DFT results

With HSE06, we obtain for ZrRuAl (P-62m, #189) (remark: doubtful: it includes the strain energy of another functional's geometry) an energy of formation of -0.76 eV per atom.
With PBEsol, we obtain for Ti substituting for Sc (4-fold site) in Sc2CrC2 (C2/m) (1 in 12) a density of states within about 0.4 eV of the Fermi level of 0.600 states/eV per atom.
Calculations on TiMo₂NbTe₃Se₅ (Pm, #6) with rev-vdW-DF2 yield an energy of formation of -0.62 eV per atom.
With GAM, we obtain for Hf₂Au₃ (I4/mmm, #139) (remark: doubtful: it includes the strain energy of another functional's geometry) an energy of formation of -0.20 eV per atom.
Calculations on neutral Nb on the Zr site (site 1 of 3) in Zr₃Nb₃C₂N₄ (P4mm, #99) (supercell of 48 atoms) with PBEsol yield a density of states within about 0.4 eV of the Fermi level of 0.371 states/eV per atom.
With HSE03, we obtain for an isolated sheet of CdI₂ (cadmium diiodide) (P-3m1, #164) (layer count 4) a mean electron mass of 0.46 electron masses.
With r2SCAN, we obtain for Mg₂RhNiSb₂ (Ibam, #72) an energy of formation of -0.46 eV per atom.
Calculations on a Pd dopant on a Lu site in fergusonite lutetium orthoniobate (substitution level 1/4) with PBEsol yield a net spin moment of the cell of 1 μB and a largest spin moment on one atom of 0.523 μB.